FeNi4 in C2/m
functional: DFT (PBE)
DOS within ~0.4 eV of E_F: 1.163 states/eV per atom
spin polarization near E_F: -61.68 %
largest on-site spin moment: 2.797 μ_B

Fe3Ni20B6 in Fm-3m, Pt substituting for Ni (3-fold site), 1 in 20
functional: DFT (PBEsol)
remark: doubtful: the average over energy may be far from the value at the Fermi level itself, and can even change the other way
DOS within ~0.4 eV of E_F: 0.781 states/eV per atom
spin polarization near E_F: -25.96 %

CoNi4Si10 in Immm, nickel-site copper (Cu_Ni) (site 1 of 2), Cu doping level: 25%
functional: DFT (PBE)
DOS within ~0.4 eV of E_F: 0.285 states/eV per atom

Ta3Pb in Pm-3n, tantalum-site niobium (Nb_Ta), 1-in-24 replacement
functional: r2SCAN meta-GGA
remark: doubtful
DOS within ~0.4 eV of E_F: 0.818 states/eV per atom

Sb2AsS2 in C2/m
functional: r2SCAN meta-GGA
remark: doubtful: the average over energy may be far from the value at the Fermi level itself, and can even change the other way
DOS within ~0.4 eV of E_F: 0.014 states/eV per atom

IrO2 in P42/mnm, neutral C interstitial, 24-atom cell
functional: DFT (PBEsol)
DOS within ~0.4 eV of E_F: 0.479 states/eV per atom

BeGeAs2 in R3m, Sb substituting for Ge, 1 in 7
functional: DFT (PBEsol)
DOS within ~0.4 eV of E_F: 0.126 states/eV per atom

Au in Im-3m
functional: WC
DOS within ~0.4 eV of E_F: 0.288 states/eV per atom